First-principles data

## the reaction Rh(EtCp)* → Rh(cyclo[C(CHCH3)CHCHCHCH])* + H* on Rh(100)
harmonic transition-state theory on rev-vdW-DF2 results
remark: this method missed its lab check on barriers; an adsorbate's ring lies on the surface, and has nearly left its metal
log10 of the backward rate constant in s⁻¹ (300 °C, per site at unit coverages): 0.8

## Ru(PF3)3* dissociation into Ru(PF3)2* and PF3* on Ru(0001)
harmonic transition-state theory on r2SCAN+rVV10//rev-vdW-DF2 results
remark: the same calculation in rev-vdW-DF2 missed its lab check on barriers; a ligand is bound by another atom than usual; an earlier saddle may be higher
log10 of the backward rate constant in s⁻¹ (300 °C, per site at unit coverages): 6.5

## the reaction Ir(acac)3* → Ir(acac)2* + acac* on Ir(100), acac: acetylacetonate
harmonic transition-state theory on RPBE//rev-vdW-DF2 results
remark: DFT didn't follow the whole path
log10 of the backward rate constant in s⁻¹ (300 °C, per site at unit coverages): -15.6
log10 of the reaction probability per collision from the gas (300 °C): -29.2